DFT results

Y₂Mo₂O₇ pyrochlore, at p = 15 GPa
functional: DFT (PBEsol)
net spin moment: 0.36 μ_B/atom

orthorhombic CeGa [Cmcm, #63]
functional: rMS-RPBEl
net spin moment: 0.55 μ_B/atom

trigonal IrNi₄Ag [P3m1, #156]
functional: DFT (r2SCAN)
net spin moment: 0.63 μ_B/atom

cubic CoAg₇ [Fm3̄m, #225]
functional: MS1
remark: not the ground state
net spin moment: 0.23 μ_B/atom

orthorhombic Ca₂Co₂Cu [Immm, #71]
functional: DFT (r2SCAN)
remark: doubtful: the cell isn't fully relaxed
net spin moment: 0.60 μ_B/atom

Ag2NiGeSe4 [I-4], spins ferromagnetic
functional: OFR2
net spin moment: 0.18 μ_B/atom

MnFe3B4 [C2/c]
functional: DFT (r2SCAN)
net spin moment: 1.03 μ_B/atom

triclinic CrAl₂S₄ [P1̄, #2]
functional: DFT (PBEsol)
net spin moment: 0.00 μ_B/atom

monoclinic TiVPtS₆ [Cm, #8]
functional: BEEF-vdW
net spin moment: 0.11 μ_B/atom

monoclinic Mn₂NbS₄ [C2/m, #12], lattice fixed to that of Mn₂VS₄
functional: DFT (PBEsol)
net spin moment: 0.58 μ_B/atom

cubic IrCo₃ [Pm3̄m, #221], lattice fixed to that of IrPd₃
functional: DFT (LDA)
net spin moment: 1.53 μ_B/atom

orthorhombic VHf₂NbO₈ [Cmm2, #35]
functional: SCAN
net spin moment: 0.17 μ_B/atom

tetragonal Sr₂Fe₂OSe₂F₂ [I4/mmm, #139], ferromagnetically ordered
functional: DFT (PBEsol)
net spin moment: 0.86 μ_B/atom

monoclinic Co₃Ag₂Cu₂ [Cm, #8]
functional: DFT (r2SCAN)
net spin moment: 0.80 μ_B/atom

tetragonal Ba₂OsP₂ [I4/mmm, #139], at p = 4 GPa
functional: TM
net spin moment: 0.05 μ_B/atom

tetragonal WFe₂Ni [P4/mmm, #123], ε_biax = -1.6% in the (001) plane
functional: DFT (LDA)
net spin moment: 0.00 μ_B/atom

cubic MnCuZn₆ [Fm3̄m, #225]
functional: vdW-DF-C09
remark: not the ground state
net spin moment: 0.27 μ_B/atom

tetragonal Ba₂CuFeO₃S [P4/nmm, #129], -3.6% biaxial (100) strain at constant perpendicular cell length
functional: LAK
net spin moment: 0.62 μ_B/atom

HfZrMoS6 [P-31c]
functional: rev-vdW-DF2
remark: doubtful: the cells may be in different spin or electronic states, so their differences needn't come from the stated change
net spin moment: 0.17 μ_B/atom

cubic Sr₂CoPO₆ [Fm3̄m, #225]
functional: DFT (LDA)
net spin moment: 0.40 μ_B/atom

Fe7Pb [I4/mmm]
functional: HISS
net spin moment: 2.61 μ_B/atom

NbMoTi2O8 [C222]
functional: DFT (r2SCAN)
net spin moment: 0.25 μ_B/atom

cubic CoCu₃ [Pm3̄m, #221], FM configuration
functional: WC
net spin moment: 0.31 μ_B/atom

tetragonal MoCrIr₆ [P4/mmm, #123]
functional: DFT (PBEsol)
net spin moment: 0.23 μ_B/atom